Computed values

Crystal	Symmetry	Theory	Result
Zr2SrCaO6	P4/mmm, no. 123	DFT (PBEsol)	mass per unit volume 4.865 g/cm³; average distance from each atom to its closest neighbor 2.223 Å; lattice parameter a 5.809 Å; unit cell dimension c 4.107 Å; average distance from the Zr site to its 6 nearest neighbors 2.054 Å
Pd6ScNaO8	Pm-3, no. 200	DFT (PBEsol)	mass per unit volume 7.548 g/cm³; average distance from each atom to its closest neighbor 2.071 Å; lattice parameter a 5.683 Å
ZnRhLa2	P4/mmm, no. 123	DFT (PBE)	mass per unit volume 7.425 g/cm³; average distance from each atom to its closest neighbor 3.154 Å; lattice parameter a 3.700 Å; unit cell dimension c 7.288 Å; average distance from the Rh site to its 8 nearest neighbors 3.118 Å
SnZnN2	Pmc2_1, no. 26	r2SCAN meta-GGA	mass per unit volume 6.530 g/cm³; average distance from each atom to its closest neighbor 2.049 Å